First-principles data

a-InGaZnO₄ (cooling rate 3 K/ps), O atom (bonded to 1 In and 2 Ga; 2.58 Å from the defect) at an O vacancy holding two H (charge +2; as one H on metal and a hydroxyl; the missing O was bonded to 3 In and 1 Zn; nearest metals In at 2.1 Å, In at 2.1 Å, In at 2.6 Å, Zn at 2.7 Å and Ga at 3.2 Å) by r2SCAN (remark: not checked against measurements; a learned potential made the glass; without the cell's charged background, about 0.2 eV higher per unit of positive charge; with the core hole its sign may differ) → initial-state O 1s core-level shift (CLS) from the mean O binding energy in the defect-free film -0.29 eV, initial-state O 1s core-level shift (CLS) from the same atom's binding energy in the pristine structure 0.11 eV
Si (Fd3̄m, No. 227), He_i at the (111) ESF, charge 0, relative to its lowest site in the bulk by r2SCAN (VASP) (remark: not checked against measurements) → E_seg (0.4 Å from the fault midplane, coordinated by 4 Si) 0.018 eV, E_seg (3.1 Å from the fault midplane, coordinated by 6 Si) -0.345 eV
otherwise H-terminated Ge(001)-(2×1) with a top layer of Si, reaction Cl* + H* → HCl(g) (recombinative desorption; both atoms leave one Si atom) with both atoms from the first of two neighbouring top atoms that aren't dimerised (SiH-Cl and SiH-H), 2.56 nm² cell by transition-state theory on r2SCAN+rVV10 (remark: this method missed its lab check on barriers) → log10 of the rate coefficient for crossing the barrier, in s⁻¹, at 300 °C -9.6, log10 of the rate coefficient for crossing the barrier, in s⁻¹, at 400 °C -6.1, log10 of the rate coefficient for crossing the barrier, in s⁻¹, at 500 °C -3.5
InAs, Rh_In by r2SCAN+rVV10 → net atomic charge of Rh from Bader analysis, defect charge state +1 -0.03 e
elementary step *Zn(C₂H₅)₂ + *MoF₆ → *Zn(C₂H₅)₂F + *MoF₅ on the Mo(110) surface by RPBE//rev-vdW-DF2 (remark: this method puts whole depositions too far uphill; an adsorbed state has a lower form, perhaps behind a barrier; a bond is so stretched that an adsorbate may be little more than its pieces) → surface reaction energy ΔE, each adsorbate in its own cell -1.23 eV
reaction Ti(NH2)(Cp)* + H* → Ti(NH2)* + CpH* on N/Ti-terminated TiN(100) by optB88-vdW//rev-vdW-DF2 (remark: this method puts whole depositions too far uphill) → surface reaction energy ΔE, each adsorbate in its own cell 2.29 eV
amorphous oxide with a metal composition of In:Ga:Zn = 4:2:3, Zn atom (bonded to 4 O; 3.59 Å from the defect) at an O vacancy holding one H (charge +1; as H on metal; the missing O was bonded to 3 In and 1 Zn; nearest metals In at 1.9 Å, Zn at 2.0 Å, In at 2.5 Å, In at 3.1 Å and Zn at 3.5 Å) by r2SCAN (remark: such values missed their lab check; a learned potential made the glass) → QCC C_Q for Zn-67 -14.9 MHz, EFG asymmetry parameter η 0.28
Mo cluster with 6 atoms on Ru(0001), lowest heaped or upright form by r2SCAN+rVV10 → minimum Mo–Mo distance within the cluster 2.31 angstrom, shortest distance to a surface Ru atom 2.44 angstrom, sum of the Bader charges of the cluster atoms 1.68 e, Hirshfeld net spin population N↑ − N↓ of the cluster 0.0 μB, metal–support adhesion energy of the whole cluster, with the free cluster held in its adsorbed shape (positive if bound) 18.06 eV
α-quartz SiO₂(0001) with 9.7 geminal OH groups per nm², etch step (*O)Si(OH)3 + HCOOH(g) → *OH + Si(OCHO)(OH)3(g) (HCOOH breaking the last Si-O back bond; once the site has reacted with 1 H2O), 1.44 nm² cell by rev-vdW-DF2//r2SCAN+rVV10 (remark: r2SCAN+rVV10 missed its lab check on barriers) → activation barrier relative to the adsorbed state 2.27 eV, apparent activation barrier relative to the separated reactants 1.53 eV, energy barrier of the back reaction from the adsorbed products 1.75 eV
reaction Al(CH3CH(CH2)CH3)(CH3CH(CH3)O)* → Al(CH3CH(CH2)CH3)* + CH3CH(CH3)O* on Al-terminated γ-TiAl(110) by rev-vdW-DF2 (remark: this method puts whole depositions too far uphill) → surface reaction energy ΔE, each adsorbate in its own cell 0.21 eV
NiSi (Pnma, No. 62), free-standing (010) nanofilm (thickness 0.67 nm), 4 atomic layers, 300 K, current along [001] by PBEsol on rescaled r2SCAN geometries (remark: not checked against measurements) → ballistic-limit G/W (chemical potential shift Δμ = -0.2 eV) 4.17 G₀/nm, ballistic-limit G/W (chemical potential shift Δμ = -0.1 eV) 3.82 G₀/nm, ballistic-limit G/W (chemical potential shift Δμ = +0.1 eV) 4.35 G₀/nm, ballistic-limit G/W (chemical potential shift Δμ = +0.2 eV) 4.53 G₀/nm
m-HfO₂, nearest-neighbor La_Hf–Hᵢ pair, net spin 1 μB at charge -1 and 0 μB at charge -2, in a metastable form at charge -1 by r2SCAN (remark: one charge is never the lowest (negative U); such values missed their lab check) → PL band width W(0 K) for electron capture by the -1 state 0.55 eV
anatase TiO₂(101) following replacement of oxygen by chlorine on the bare surface, 0.9 O/nm² removed and 2 Cl added per O, 1.16 nm² cell by r2SCAN+rVV10 → N_broken (back bonds, per cell) 0.0
4H-SiC (P63mc) with Ge on 2.08% of the Si sites (1.0×10²¹ cm⁻³), periodic array of neutral dopants, site beside 4 C (hexagonal), at the undoped r2SCAN lattice, site symmetry 3m, no spin-orbit coupling by TASK on r2SCAN geometries (remark: not checked against measurements; another form is close in energy, and other methods may prefer it) → valence-band shift ΔEv relative to the undoped crystal, aligned at the host cores 0.006 eV, unfolded spectral weight of the valence band maximum 99 %, projection of the VBM state onto Ge 0.7 %, CBM shift upon doping, with host-core alignment 0.018 eV, unfolded weight at the conduction band edge Ec 99 %, Ge character at the bottom of the conduction band 1.4 %
(010) surface of fluorinated β-Ga₂O₃, 11.6 F atoms/nm², reaction Ga(OiPr)* + 2 F* → Ga vacancy + GaF2(OiPr)(g) at a top Ga atom (originally bonded to 3 F and 2 O), 1.37 nm² cell by RPBE//r2SCAN+rVV10 (remark: not checked against measurements; the surface is metastable, as it has a lower form) → desorption energy of the etching product 2.36 eV
unsupported 6-cation-layer (100) slab cleaved from ferroelectric o-ZrO₂ (Pca21), polar axis c, bare by HSE06 on r2SCAN+rVV10 geometries (remark: not checked against measurements; the k-mesh can miss a band edge) → IP (average of both sides) 8.30 eV, Eea averaged over the two sides 3.19 eV, calculated VBM–CBM gap (counting any surface states) 5.10 eV